Computed values

[DFT (LDA)] CdMgS3SeZn2 [Pm, No. 6]: ΔE_mix vs. Pmm2 Zn2Cd2S3Se and Pmm2 Zn2Mg2S3Se = -0.912 meV atom⁻¹